Computed values

crystal & case & method & remark & result \\
\hline
amorphous GaZnO_x (Ga/Zn = 1/1) & Zn atom (bonded to 5 O; 3.94 Å from the defect) at an O vacancy (charge 0; the missing O was bonded to 2 Ga and 1 Zn; nearest metals Ga at 1.5 Å, Ga at 1.6 Å, Zn at 2.3 Å, Zn at 3.3 Å and Ga at 3.6 Å) & LAK on r²SCAN geometries & such values missed their lab check; a learned potential made the glass & quadrupole coupling C_Q of ⁶⁷Zn -9.9 MHz \\
amorphous InZnO_x (In/Zn = 1/1) & Zn atom (bonded to 5 O; to 4 O without the defect; 2.31 Å from the defect) at interstitial H (charge +1; as a hydroxyl; nearest metals Zn at 2.3 Å, Zn at 2.3 Å, Zn at 2.6 Å, In at 2.6 Å and In at 2.8 Å) & LAK on r²SCAN geometries & such values missed their lab check; a learned potential made the glass & quadrupole coupling C_Q of ⁶⁷Zn -22.5 MHz \\
In-Ga-Zn oxide (amorphous, 2:1:3 metal atomic ratio) & Zn atom (with a share of the trapped electrons; neighbours O at 1.94, 1.97 and 2.35 Å; nearest metal Ga at 2.39 Å; 3.24 Å from the defect) at an O vacancy holding one H (charge -1; as H on metal; the missing O was bonded to 1 In and 3 Zn; nearest metals Zn at 2.0 Å, Zn at 2.2 Å, In at 2.2 Å, Zn at 2.4 Å and Zn at 3.2 Å) & HSE06 on r²SCAN geometries & such values missed their lab check; a learned potential made the glass; it may ionize in a larger cell; metals trap two of the electrons, and in HSE06 such forms are almost never as stable as charge +1 & quadrupole coupling C_Q of ⁶⁷Zn 29.1 MHz; field-gradient asymmetry η 0.64 \\
amorphous GaZnO_x (Ga/Zn = 1/5) & Zn atom (bonded to 4 O at 1.89 to 2.11 Å), pristine, quenched model 6 & r²SCAN with semicore states & such values missed their lab check; a learned potential made the glass & quadrupole coupling C_Q of ⁶⁷Zn 44.0 MHz \\
amorphous GaZnO_x (Ga/Zn = 2/1) & Zn atom (bonded to 4 O; 3.55 Å from the defect) at an O vacancy with one H 2.8 Å away (charge -1; as H on metal; the missing O was bonded to 2 Ga and 1 Zn; the metals nearest to the vacant site are Ga at 1.5 Å, Ga at 1.5 Å, Zn at 2.6 Å, Ga at 3.5 Å and Zn at 3.5 Å) & r2SCAN & such values missed their lab check; a learned potential made the glass; metals trap two of the electrons & quadrupole coupling C_Q of ⁶⁷Zn 7.5 MHz; field-gradient asymmetry η 0.68 \\
amorphous InZnO_x (In/Zn = 1/3) & Zn atom (bonded to 4 O at 1.94 to 2.05 Å) (the lower in coupling of 2 such), pristine, quenched model 5 & r²SCAN with semicore states & such values missed their lab check; a learned potential made the glass & quadrupole coupling C_Q of ⁶⁷Zn 14.3 MHz \\
reduced-density amorphous InGaZnO$_{4}$ (ρ = 5.24 g cm⁻³) & Zn atom (bonded to 5 O; 3.82 Å from the defect) at an O vacancy with one H 3.9 Å away (charge -1; as H on metal; the missing O was bonded to 2 In and 1 Ga; the metals nearest to the vacant site are In at 1.6 Å, In at 2.0 Å, In at 2.9 Å, In at 3.5 Å and Ga at 3.5 Å) & HSE06 on r²SCAN geometries & such values missed their lab check; a learned potential made the glass; metals trap two of the electrons, and in HSE06 such forms are almost never as stable as charge +1 & quadrupole coupling C_Q of ⁶⁷Zn 8.9 MHz \\
In-Ga-Zn oxide (amorphous, 1:3:6 metal atomic ratio) & Zn atom (bonded to 4 O; 3.51 Å from the defect) at an O vacancy with one H 2.3 Å away (charge -1; as H on metal; the missing O was bonded to 1 Ga and 3 Zn; the metals nearest to the vacant site are Ga at 1.5 Å, Zn at 1.7 Å, Zn at 1.7 Å, Zn at 2.6 Å and In at 3.4 Å) & HSE06 on r²SCAN geometries & such values missed their lab check; a learned potential made the glass; metals trap two of the electrons, and in HSE06 such forms are almost never as stable as charge +1 & quadrupole coupling C_Q of ⁶⁷Zn 23.6 MHz \\
amorphous Ga-Zn oxide (Ga:Zn = 1:2) & Zn atom (bonded to 3 O; to 4 O without the defect; 3.94 Å from the defect) at interstitial H (charge -1; as a hydroxyl; nearest metals Ga at 2.5 Å, Zn at 2.6 Å, Zn at 2.7 Å, Zn at 2.8 Å and Ga at 2.8 Å) & r2SCAN & such values missed their lab check; a learned potential made the glass; metals trap two of the electrons, and in HSE06 such forms are almost never as stable as charge +1 & quadrupole coupling C_Q of ⁶⁷Zn 38.1 MHz; field-gradient asymmetry η 0.59 \\
In-Ga-Zn oxide (amorphous, 2:1:1 metal atomic ratio) & Zn atom (bonded to 4 O; 3.28 Å from the defect) at interstitial H (charge -1; as H on metal; nearest metals In at 1.8 Å, Ga at 1.9 Å, Ga at 2.7 Å, Ga at 3.2 Å and In at 3.2 Å) & r2SCAN & such values missed their lab check; a learned potential made the glass; the structure isn't a minimum in HSE06; usually not the lowest form at this charge; includes a lasting rearrangement of the glass & quadrupole coupling C_Q of ⁶⁷Zn 29.2 MHz; field-gradient asymmetry η 0.74 \\
amorphous GaZnO_x (Ga/Zn = 5/1) & Zn atom (bonded to 3 O; to 4 O without the defect; 2.64 Å from the defect) at an O vacancy holding one H (charge +1; as H on metal; the missing O was bonded to 2 Ga and 1 Zn; nearest metals Ga at 2.0 Å, Ga at 2.0 Å, Zn at 2.6 Å, Ga at 3.1 Å and Ga at 3.3 Å) & HSE06 on r²SCAN geometries & such values missed their lab check; a learned potential made the glass & quadrupole coupling C_Q of ⁶⁷Zn 43.5 MHz \\
amorphous In-Zn oxide (In:Zn = 1:2) & Zn atom (bonded to 4 O; 2.33 Å from the defect) at an O vacancy with one H 2.6 Å away (charge -1; as H on metal; the missing O was bonded to 2 In and 1 Zn; the metals nearest to the vacant site are Zn at 1.7 Å, In at 1.7 Å, In at 1.9 Å, In at 3.2 Å and Zn at 3.7 Å) & HSE06 on r²SCAN geometries & such values missed their lab check; a learned potential made the glass; metals trap two of the electrons, and in HSE06 such forms are almost never as stable as charge +1 & quadrupole coupling C_Q of ⁶⁷Zn -16.5 MHz \\
In-Ga-Zn oxide (amorphous, 5:1:6 metal atomic ratio) & Zn atom (bonded to 4 O; 3.21 Å from the defect) at interstitial H (charge -1; as a hydroxyl; nearest metals Zn at 2.6 Å, In at 2.7 Å, Ga at 2.8 Å, Zn at 2.8 Å and In at 2.8 Å) & LAK on r²SCAN geometries & such values missed their lab check; a learned potential made the glass; it may ionize in a larger cell; metals trap two of the electrons, and in HSE06 such forms are almost never as stable as charge +1 & quadrupole coupling C_Q of ⁶⁷Zn 25.1 MHz \\
In-Ga-Zn oxide (amorphous, 2:1:2 metal atomic ratio) & Zn atom (bonded to 4 O at 1.91 to 2.13 Å), pristine, quenched model 7 & LAK on r²SCAN geometries & such values missed their lab check; a learned potential made the glass & quadrupole coupling C_Q of ⁶⁷Zn 19.9 MHz \\
In-Ga-Zn oxide (amorphous, 5:1:3 metal atomic ratio) & Zn atom (bonded to 4 O; 2.68 Å from the defect) at interstitial H (charge -1; as H on metal; nearest metals In at 1.8 Å, In at 1.9 Å, Zn at 2.7 Å, Zn at 3.4 Å and In at 3.4 Å) & LAK on r²SCAN geometries & such values missed their lab check; a learned potential made the glass; usually not the lowest form at this charge; includes a lasting rearrangement of the glass & quadrupole coupling C_Q of ⁶⁷Zn 17.8 MHz \\
amorphous In-Ga-Zn oxide (In:Ga:Zn = 1:1:4) & Zn atom (bonded to 4 O; 3.35 Å from the defect) at an O vacancy with one H 2.1 Å away (charge -1; as H on metal; the missing O was bonded to 1 Ga and 2 Zn; the metals nearest to the vacant site are Ga at 1.5 Å, Zn at 1.6 Å, Zn at 1.9 Å, Ga at 3.3 Å and Zn at 3.4 Å) & r2SCAN & such values missed their lab check; a learned potential made the glass; it may ionize in a larger cell; metals trap two of the electrons, and in HSE06 such forms are almost never as stable as charge +1 & quadrupole coupling C_Q of ⁶⁷Zn -15.8 MHz; field-gradient asymmetry η 0.88 \\
In-Ga-Zn oxide (amorphous, 1:4:1 metal atomic ratio) & Zn atom (bonded to 4 O; 2.40 Å from the defect) at interstitial H (charge +1; as a hydroxyl; nearest metals Ga at 2.3 Å, Zn at 2.4 Å, Zn at 2.4 Å, Ga at 2.7 Å and Ga at 3.0 Å) & LAK on r²SCAN geometries & such values missed their lab check; a learned potential made the glass; the sign means little, as η is near 1 & quadrupole coupling C_Q of ⁶⁷Zn -28.5 MHz \\
In-Ga-Zn oxide (amorphous, 1:2:1 metal atomic ratio) & Zn atom (bonded to 4 O; 2.40 Å from the defect) at interstitial H (charge -1; as a hydroxyl; nearest metals Zn at 2.3 Å, Zn at 2.4 Å, Zn at 2.6 Å, Ga at 2.8 Å and Ga at 3.5 Å) & r2SCAN & such values missed their lab check; a learned potential made the glass; metals trap two of the electrons, and in HSE06 such forms are almost never as stable as charge +1; includes a lasting rearrangement of the glass; the sign means little, as η is near 1 & quadrupole coupling C_Q of ⁶⁷Zn -20.5 MHz; field-gradient asymmetry η 0.99 \\
In-Ga-Zn oxide (amorphous, 3:2:1 metal atomic ratio) & Zn atom (bonded to 4 O at 1.94 to 2.08 Å), pristine, quenched model 5 & LAK on r²SCAN geometries & such values missed their lab check; a learned potential made the glass & quadrupole coupling C_Q of ⁶⁷Zn 22.0 MHz \\
amorphous InZnO_x (In/Zn = 5/1) & Zn atom (bonded to 5 O; 2.67 Å from the defect) at interstitial H (charge -1; as H on metal; nearest metals In at 1.9 Å, In at 2.0 Å, Zn at 2.7 Å, In at 2.9 Å and In at 3.5 Å) & HSE06 on r²SCAN geometries & such values missed their lab check; a learned potential made the glass; usually not the lowest form at this charge; includes a lasting rearrangement of the glass & quadrupole coupling C_Q of ⁶⁷Zn -18.3 MHz \\
amorphous InZnO_x (In/Zn = 1/5) & Zn atom (bonded to 3 O and 1 H; to 3 O without the defect; 1.64 Å from the defect) at interstitial H (charge -1; as H on metal; nearest metals Zn at 1.6 Å, Zn at 1.6 Å, Zn at 2.6 Å, Zn at 2.7 Å and Zn at 2.9 Å) & r2SCAN & such values missed their lab check; a learned potential made the glass; the structure isn't a minimum in HSE06; usually not the lowest form at this charge; includes a lasting rearrangement of the glass; the sign means little, as η is near 1 & quadrupole coupling C_Q of ⁶⁷Zn -11.5 MHz; field-gradient asymmetry η 0.93 \\
amorphous InZnO_x (In/Zn = 2/1) & Zn atom (bonded to 5 O at 2.00 to 2.24 Å), pristine, quenched model 4 & LAK on r²SCAN geometries & such values missed their lab check; a learned potential made the glass & quadrupole coupling C_Q of ⁶⁷Zn 18.6 MHz \\
In-Ga-Zn oxide (amorphous, 1:1:2 metal atomic ratio) & Zn atom (bonded to 4 O at 1.93 to 2.04 Å), pristine, quenched model 7 & LAK on r²SCAN geometries & such values missed their lab check; a learned potential made the glass & quadrupole coupling C_Q of ⁶⁷Zn -9.7 MHz \\
In-Ga-Zn oxide (amorphous, 2:3:1 metal atomic ratio) & Zn atom (bonded to 4 O; 3.79 Å from the defect) at an O vacancy holding two H (charge +2; as one H on metal and a hydroxyl; the missing O was bonded to 1 In and 2 Ga; nearest metals Ga at 1.9 Å, In at 2.1 Å, Ga at 2.5 Å, In at 3.1 Å and Ga at 3.5 Å) & HSE06 on r²SCAN geometries & such values missed their lab check; a learned potential made the glass & quadrupole coupling C_Q of ⁶⁷Zn 26.5 MHz \\